DFT results

GGA-PBEsol run on Ti5AuIn4 (P4/mmm) finished: formation enthalpy = -0.27 eV/atom
r²SCAN run on Mg4La2PtAg (Amm2, #38), neutral magnesium vacancy (next to 2 Ag, 5 La, 4 Mg and 1 Pt), 32-atom cell finished: avg. 1NN radial relaxation around the defect (+ outward, − inward) = -0.011 Å, largest displacement magnitude among host-lattice atoms = 0.132 Å
mBEEF run on La3In2 (Immm, #71), (010) surface plane, 3.7 Å film finished: electronic density of states near the Fermi level (within about 0.2 eV) = 1.835 states/eV per atom
HSE06 run on Cu2HgSnSeTe3 (Cm, #8) (remark: doubtful) finished: calculated E_gap = 0.34 eV
HSE06 run on Cs2GeAs2 (Ibam, #72) finished: calculated largest spacing between adjacent energy levels near the Fermi level = 1.615 eV, calculated ε(lowest unoccupied) − ε(highest occupied) = 1.615 eV
GFN1-xTB (tight binding) run on TiMo3S5Se3 (P3m1, #156), substitutional tellurium on the selenium site (site 3 of 3), 1 in 9 (remark: doubtful: it relaxed to a cell whose proportions differ from the given one's by over 8%) finished: electronic density of states near the Fermi level (within about 0.4 eV) = 0.227 states/eV per atom
r2SCAN+D3(BJ) run on BeIn2SiN4 (I-42m) finished: mh* (harmonic average over directions) = 0.447 m_0
PET-MAD-S 1.6+D3(BJ) (machine-learned potential) run on ordered In0.75Ga0.25Se0.5S0.5 (Cm, #8) finished: Hill shear modulus = 14.93 GPa, aggregate Young's modulus Y (VRH) = 37.79 GPa, νH = 0.266
r2SCAN+SOC run on HfPtPd2 (Cmcm, #63) finished: electronic density of states near the Fermi level (within about 0.4 eV) = 0.266 states/eV per atom
LDA run on GaAl2P3 (Cmc2_1, #36), (010) surface plane, 10.0 Å film (remark: doubtful: it includes the strain energy of another functional's geometry) finished: specific surface energy = 0.99 J/m²
r²SCAN run on BaRh2Sb (R-3m, #166), (11-20) surface plane, 4.5 Å film finished: electronic density of states near the Fermi level (within about 0.2 eV) = 0.873 states/eV per atom
HSE12s run on RhPt3 (I4/mmm, #139), (100) surface plane, 9.7 Å film finished: calculated E_gap = 0.00 eV
r²SCAN run on ordered Hg0.5Zn0.5S, (11-20)-cut slab, about 8 Å thick (on the ordered crystal's own axes), with Te for the outermost S finished: ionization energy = 5.64 eV
HSE06 run on Ca2VN3 (Cmc21), neutral N vacancy (5-fold site), 36-atom cell (remark: doubtful) finished: calculated largest spacing between adjacent energy levels near the Fermi level = 1.661 eV
HSE06 run on InGa2N3 (Pmn21), Cd substituting for In, 1 in 4 (remark: doubtful: the k-mesh, or the interpolation on it, may be too coarse) finished: calculated largest spacing between adjacent energy levels near the Fermi level = 1.205 eV, net spin magnetic moment per cell = 0.222 Bohr magnetons, largest atomic spin magnetic moment = 0.041 Bohr magnetons
GGA-PBEsol run on Ti2VSi2Ge (Cmmm), (010) surface, 8.6 Å film finished: specific surface energy = 1.31 J/m²
r²SCAN run on stannite Cu2HgSiTe4 (I-42m, #121), (100) surface plane, 12.2 Å film finished: EA = 4.76 eV
r2SCAN+SOC run on PtSTe (Pm, #6) finished: electronic density of states near the Fermi level (within about 0.4 eV) = 0.312 states/eV per atom
HISS run on SrVZnF6 (P312, #149), (11-20) surface plane, 8.1 Å film finished: calculated E_gap = 3.73 eV
r²SCAN run on Ru5Co3 (P3m1, #156) finished: magnetic moment = 0.65 Bohr magnetons per atom
MACE-MPA-0 (machine-learned potential) run on TiCo2NiSi2 (P21/m) (remark: without LO-TO splitting) finished: ω_max(Γ) = 402 cm^-1
HSE06 run on BaMgAu2Zn (I-4m2, #119), (100) surface plane, 4.3 Å film (remark: doubtful: it includes the strain energy of another functional's geometry) finished: specific surface energy = 0.69 J/m²
HSE12 run on YRh4Ge2 (P4_2/mnm, #136), substitutional ruthenium on the rhodium site, 1 in 16 finished: electronic density of states near the Fermi level (within about 0.4 eV) = 0.362 states/eV per atom
r2SCAN+SOC run on Pd4BiAs3 (Imm2), (010) surface, 18.0 Å film finished: electronic density of states near the Fermi level (within about 0.2 eV) = 0.493 states/eV per atom
GGA-PBEsol run on CaNiAl (Pbcm), (010) surface, 15.0 Å film finished: calculated E_gap = 0.00 eV
HSE06 run on Ta8Ag (I4/mmm, #139), substitutional cadmium on the silver site, 1 in 5 finished: substitutional energy = -0.08 eV
rVV10 run on ordered W0.5Mo0.5S0.5Se1.5 (R3m, #160), substitutional fluorine on the sulfur site, 1 in 4 (remark: doubtful) finished: calculated largest spacing between adjacent energy levels near the Fermi level = 0.271 eV
r²SCAN run on Ge2Si (C222_1, #20), substitutional phosphorus on the germanium site (site 2 of 3), 1 in 32 finished: unit-cell parameter a = 8.274 Å, b = 8.307 Å, unit-cell edge length c = 6.947 Å, mean dopant–neighbour distance over the 4 closest atoms = 2.406 Å, lattice volume change on a per-atom basis = -0.249 %
GGA-PBEsol run on MgWPt2 (P4/mmm, #123), neutral platinum vacancy, 32-atom cell, from the pure elements finished: formation energy E_f = 3.05 eV
mBEEF run on ordered Sn0.5Ge0.5Se0.25Te0.75 (R3m, #160) finished: calculated largest spacing between adjacent energy levels near the Fermi level = 0.368 eV, calculated ε(lowest unoccupied) − ε(highest occupied) = 0.368 eV
TASK run on MgCd2SSe2 (Immm, #71), neutral magnesium vacancy, 30-atom cell finished: calculated largest spacing between adjacent energy levels near the Fermi level = 1.625 eV, calculated ε(lowest unoccupied) − ε(highest occupied) = 0.000 eV
PET-OMat-S (machine-learned potential) run on MgScPt (P-62m, #189) finished: Hill shear modulus = 24.11 GPa, aggregate Young's modulus Y (VRH) = 66.61 GPa, elastic stiffness c11 = 120.2 GPa, elastic stiffness c12 = 86.59 GPa, elastic stiffness c13 = 80.53 GPa, elastic stiffness c33 = 109.6 GPa